r2SCAN ΔSCF run on amorphous InGaZnO4 (cooled at 3 K/ps), Ga atom (neighbours O at 1.82, 1.85, 1.85 and 1.88 Å; nearest metal Zn at 2.85 Å), defect-free, quenched sample 5 (remark: not checked against measurements; a learned potential made the glass) finished: Ga 2p core-level binding energy shift relative to the Ga average in the defect-free film = -0.02 eV
r2SCAN ΔSCF run on Ga₂O₃ with an amorphous structure, Ga atom (neighbours O at 1.81, 1.85, 1.88 and 1.89 Å; nearest metal Ga at 3.00 Å; 2.45 Å from the defect) at an O vacancy (charge +2; the missing O was bonded to 2 Ga; nearest metals Ga at 2.4 Å, Ga at 2.7 Å, Ga at 3.0 Å, Ga at 3.3 Å and Ga at 3.5 Å) (remark: not checked against measurements; a learned potential made the glass; without the cell's charged background, about 0.2 eV higher per unit of positive charge) finished: Ga 2p core-level binding energy shift relative to the Ga average in the defect-free film = 0.78 eV